Computed values

H:Si0.5Ge0.5(100)-(2×1) with both atoms of every dimer singly H-terminated, C atom (in C4H10AlO; bonded to 3 H and C; one of 2 alike) of the adsorbed product of the step Si-H* + AlMe2(OiPr) → Si-AlMe(OiPr)* + CH4, areal coverage of 0.82 per square nanometer | PBEsol ΔSCF on r²SCAN+rVV10 geometries (remark: not checked against measurements; one random arrangement of the alloy; the product may have lower forms) | C 1s CLS (zero at C attached to 3 H and C in gas-phase Me2AlOiPr): -1.04 eV
amorphous SiO2 with 2.1 OSiMe3 and 2.1 OH per nm², C atom (in C11H20O2; bonded to 2 C and O) of reacted 2,2,6,6-tetramethyl-3,5-heptanedione (enol) (turned into C12H23O2 (with CH3 from the slab, on Si)), coverage 0.69 per nm² | r²SCAN ΔSCF on r²SCAN+rVV10 geometries (remark: not checked against measurements; one small patch, and a learned potential made the glass; the surface is metastable, as it has a lower form; other products may be lower) | core-level C 1s binding-energy shift (relative to C bonded to O and 2 C in gaseous Hthd, 1.32, 1.37 and 1.51 Å from its heavy neighbours): -1.69 eV | initial-state part of the C 1s shift (relative to C bonded to O and 2 C in gaseous Hthd, 1.32, 1.37 and 1.51 Å from its heavy neighbours): -1.08 eV | final-state (screening) part of the C 1s shift (relative to C bonded to O and 2 C in gaseous Hthd, 1.32, 1.37 and 1.51 Å from its heavy neighbours): -0.61 eV
Si(100)-(2×1), with one F on each dimer atom, C atom (in C7H5CoO2; bonded to H, 2 C and Co; one of 5 alike) of reacted CoCp(CO)2 (inserted into a surface Si-Si bond), coverage 0.85 per nm² | PBEsol ΔSCF on r²SCAN+rVV10 geometries (remark: not checked against measurements; other products may be lower) | core-level C 1s binding-energy shift (relative to C bonded to H, 2 C and Co in gaseous CoCp(CO)2): -0.48 eV
bare NiSi(010), in the setting Pnma, whose b is the shortest axis, C atom (bonded to 2 H, C and S) of intact adsorbed BuSH, coverage 0.89 per nm² | r²SCAN ΔSCF on r²SCAN+rVV10 geometries (remark: not checked against measurements; the thin slab distorts; the surface is metastable, as it has a lower form; at best metastable, as a reacted form is lower) | core-level C 1s binding-energy shift (relative to C bonded to 2 H, C and S in gaseous BuSH, after adding the adsorbate-free surface's work function): -1.16 eV | initial-state part of the C 1s shift (relative to C bonded to 2 H, C and S in gaseous BuSH, after adding the adsorbate-free surface's work function): 1.11 eV | final-state (screening) part of the C 1s shift (relative to C bonded to 2 H, C and S in gaseous BuSH, after adding the adsorbate-free surface's work function): -2.27 eV
bare a-Al2O3 surface, C atom (in CH3; bonded to 3 H, and to Al of the surface) of reacted GaMe3 (split into C2H6Ga (on O) and CH3 (on Al)), areal coverage of 0.90 per square nanometer | r²SCAN ΔSCF on r²SCAN+rVV10 geometries (remark: not checked against measurements; one small patch, and a learned potential made the glass; other products may be lower) | C 1s core-level shift relative to C bonded to 3 H and Ga in gas-phase GaMe3: -0.78 eV | initial-state C 1s core-level binding-energy shift (reference: C bonded to 3 H and Ga in gaseous GaMe3): -0.14 eV | final-state (screening) contribution to the C 1s core-level shift relative to C bonded to 3 H and Ga in gaseous GaMe3: -0.64 eV
gaseous propene, C atom (bonded to 3 H and C), isolated molecule | CCSD(T) with a fixed core hole on r²SCAN+rVV10 geometries | C 1s BE shift from C with 4 bonded H neighbors in CH4 vapor: 0.02 eV
4H-SiC (space group P63mc), Sc on Si's site next to interstitial F, 4H polytype, charge -2, on the Si site with 4 C at 1.88 to 1.89 Å, atom: C with 3 Si at 1.77 to 1.87 Å, 1 Sc at 2.15 Å and 1 F at 2.25 Å, 2.1 Å from the defect | HSE06 ΔSCF on r²SCAN geometries (remark: such values missed their lab check) | C 1s core-level shift relative to the same site in the perfect crystal: -2.19 eV | C 1s core-level binding energy shift relative to the average over C sites in the perfect crystal: -2.22 eV
bare Co(0001), C atom (bonded to N and 2 C, and to Co of the surface) of intact adsorbed benzotriazole, coverage 1.19 per nm² | RPBE ΔSCF on r²SCAN+rVV10 geometries (remark: not checked against measurements) | core-level C 1s binding-energy shift (relative to C bonded to N and 2 C in gaseous benzotriazole, 1.38, 1.40 and 1.41 Å from its heavy neighbours, after adding the adsorbate-free surface's work function): -0.88 eV
clean monoclinic HfO2(-111) surface, C atom (bonded to 3 H and N; C-N 1.45 Å; one of 7 alike) of intact adsorbed Zr(NMe2)4, areal coverage of 0.76 per square nanometer | r²SCAN ΔSCF on r²SCAN+rVV10 geometries (remark: not checked against measurements) | ΔEB(C 1s) referenced to the mean of 8 C atoms bonded to 3 H and N in gas-phase TDMAZ: -0.30 eV | initial-state part of the C 1s shift (relative to C bonded to 3 H and N in gaseous Zr(NMe2)4, a mean over 8 such atoms): 0.63 eV | core-hole screening (final-state) term of the C 1s binding energy shift w.r.t. C with 3 H and one N neighbors in gas-phase TDMAZ, a mean over 8 such atoms: -0.93 eV
β-Si3N4(0001) with 6.0 OH and 6.0 NH per nm², C atom (bonded to 3 H and Al; one of 3 alike) of intact adsorbed AlMe3, coverage 0.67 per nm² | PBEsol ΔSCF on r²SCAN+rVV10 geometries (remark: not checked against measurements; the surface is metastable, as it has a lower form) | shift in C 1s binding energy from that of C bonded to 3 H and Al in gaseous trimethylaluminum (TMA): -0.99 eV
bare Mo(110), C atom (in C8H20N2Si; bonded to 2 H, N and C; C-N 1.49 Å, C-C 1.52 Å) of reacted SiH2(NEt2)2 (split into C8H21N2Si (on Mo) and H (on Mo)), coverage 0.65 per nm² | PBEsol ΔSCF on r²SCAN+rVV10 geometries (remark: not checked against measurements; other products may be lower) | core-level C 1s binding-energy shift (relative to C bonded to 2 H, N and C in gaseous SiH2(NEt2)2, after adding the adsorbate-free surface's work function): -0.56 eV
gaseous dimethyl ether (Me2O), C atom (bonded to 3 H and O; one of 2 alike), isolated molecule | all-electron r²SCAN ΔSCF on r²SCAN+rVV10 geometries | C 1s BE shift from C with 4 bonded H neighbors in CH4 vapor: 1.38 eV
bare a-InGaZnO4 surface, C atom (in C2H6N; bonded to 3 H and N; one of 2 alike) of reacted ZrCp(NMe2)3 (split into C9H17N2Zr (on O and Zn) and C2H6N (on Ga)), areal coverage of 0.86 per square nanometer | PBEsol ΔSCF on r²SCAN+rVV10 geometries (remark: not checked against measurements; one small patch, and a learned potential made the glass; other products may be lower) | C 1s core-level shift relative to C bonded to 3 H and N in gas-phase ZrCp(NMe2)3: 0.16 eV
hydroxylated wurtzite ZnO(0001), with 5.6 bridging OH per nm², C atom (in C6H16NSi; bonded to 3 H and C; one of 4 alike) of reacted SiH3(NiPr2) (split into C6H16NSi (on O) and H (on Zn)), coverage 0.92 per nm² | r²SCAN ΔSCF on r²SCAN+rVV10 geometries (remark: not checked against measurements; the slab has an unscreened polarization field; other products may be lower) | ΔEB(C 1s) relative to C coordinated by 3 H and one C in SiH3(NiPr2) gas: -1.86 eV | C 1s chemical shift in the initial-state approximation, referenced to carbon bonded to 3 H and one C in the free SiH3(NiPr2) molecule: -0.93 eV | C 1s final-state shift vs. C with 3 H and one C as nearest neighbors in SiH3(NiPr2) vapor: -0.93 eV
nitrided SiO2 on the polar faces of 4H-SiC, C atom (bonded to 4 Si at 1.83 to 1.90 Å; 2.2 Å from the defect's centre; 4.0 Å into the 4H-SiC from the interface at the Si face (0001) of 4H-SiC) at interstitial H (charge -1; 2.5 Å into the 4H-SiC from the interface at the Si face (0001) of 4H-SiC) in a stack | HSE06 ΔSCF (remark: atoms' shifts narrowly missed their lab check; one small model of the interface) | C 1s CLS vs. the mean BE inside defect-free 4H-SiC: -0.97 eV
MgO(100) (clean surface), C atom (in C4F5; bonded to C and F, and to O of the surface) of reacted hexafluorobutadiene (split into C4F5 (on Mg and O) and F (on Mg)), areal coverage of 0.71 per square nanometer | HSE06 ΔSCF on r²SCAN+rVV10 geometries (remark: not checked against measurements; other products may be lower) | ΔEB(C 1s) relative to C coordinated by 2 F and one C in C4F6 gas: -2.91 eV